Task: estimate the optB86b-vdW result for orthorhombic RhOCl (space group Pmmn).
Answer: E_form -0.8 eV atom⁻¹

Q: What does r²SCAN give for orthorhombic BaAg₂SiS₄ (space group I222)?
A: The E_form is -1.1 eV atom⁻¹.

Q: What does r²SCAN give for orthorhombic LiCa₂YO₄ (space group Fmm2)?
A: The E_form is -3.2 eV atom⁻¹.

Q: What does r2SCAN+rVV10 give for hexagonal Na₆BiH₂Br (space group P6₃/mmc)?
A: The E_form is -0.6 eV atom⁻¹.

Task: estimate the r2SCAN+rVV10 result for monoclinic Na₅TaO₅ (space group C2/c).
Answer: E_form -2.2 eV atom⁻¹

Task: estimate the HSE result for tetragonal Ca(BH₄)₂ (calcium tetrahydroborate) (space group P4̄n2).
Answer: E_form -0.4 eV atom⁻¹

Task: estimate the GGA-PBE result for orthorhombic Li₅OBr₃ (space group Imm2).
Answer: E_form -1.6 eV atom⁻¹

Task: estimate the r2SCAN+U result for Cs2TiVBr6 (space group P-3m1).
Answer: E_form -1.7 eV atom⁻¹